{"compound": "In2Al4O9", "space_group": "P-3c1", "system": "interstitial Li", "method": "r2SCAN meta-GGA", "ΔV on adding one Li atom [Å^3]": 9.2, "change in total magnetic moment of the cell on adding one Li atom [μB]": 0.00}
{"compound": "CuMg2GaS4", "space_group": "I-42m", "method": "HSEsol", "computed electronic band gap [eV]": 3.0}
{"compound": "benitoite-type BaSnSi3O9", "method": "TASK", "computed difference between the minimum direct gap and the fundamental gap with the TASK functional [eV]": 0.21}
{"compound": "KTmO2", "space_group": "R-3m", "method": "r2SCAN meta-GGA", "V/N [Å³ per atom]": 15}
{"compound": "CrSi23O48", "space_group": "C2", "method": "r2SCAN meta-GGA", "remark": "the magnetic order is undecided", "maximum local magnetic moment [μB]": 1.48, "saturation magnetization [T]": 0.03, "energy change from FM to the most stable non-FM ordering [meV per magnetic atom]": 0.0}
{"compound": "Ag2MgSiS4", "space_group": "I-4", "method": "r2SCAN meta-GGA", "V/N [Å³ per atom]": 22}
{"compound": "spinel MnFe2O4", "space_group": "Fd-3m", "system": "neutral missing O atom, O-rich", "method": "r2SCAN+U", "E_form [eV]": 4.5}
{"compound": "brannerite-type CdV2O6(2 0 1) surface", "space_group": "C2/m", "method": "r2SCAN meta-GGA", "surface energy σ [J/m^2]": 0.7}
{"compound": "NaRhSe2", "space_group": "P-3m1", "method": "r2SCAN+rVV10", "V/N [Å³ per atom]": 20}
{"compound": "Al7W8MoO32", "space_group": "Cm", "method": "r2SCAN+U", "computed electronic band gap [eV]": 1.8}
{"compound": "davemaoite (CaSiO3)", "space_group": "Pm-3m", "system": "neutral missing Ca atom", "method": "r2SCAN meta-GGA", "vacancy-induced change in total magnetic moment [μB]": 0.00}
{"compound": "IrSb", "space_group": "P63/mmc", "system": "(10-10) surface", "method": "RPBE", "*OH adsorption energy ΔE from RPBE [eV]": 0.53, "*OOH adsorption energy ΔE from RPBE [eV]": 3.92, "ΔE_OH* − ΔE_OOH* calculated with RPBE [eV]": -3.391}
{"compound": "TiTa2Mo", "space_group": "F-43m", "system": "(210) surface", "method": "r2SCAN meta-GGA", "surface energy σ [J/m^2]": 2.5}
{"compound": "Li2BaTe2", "space_group": "I4/mmm", "system": "(103) surface", "method": "r2SCAN meta-GGA", "ionization potential [eV]": 4.5}
{"compound": "Sr6CaSn(BO3)6", "space_group": "R-3", "method": "G0W0@r2SCAN", "computed G₀W₀ quasiparticle band gap [eV]": 7.07}
{"compound": "ZnTi2V2N3", "space_group": "P6_3/mmc", "method": "r2SCAN meta-GGA", "maximum local magnetic moment [μB]": 0.88, "saturation magnetization [T]": 0.00, "magnitude of the spin polarisation of the Fermi-level density of states [%]": 0.00, "energy change from FM to the most stable non-FM ordering [meV per magnetic atom]": -32.7}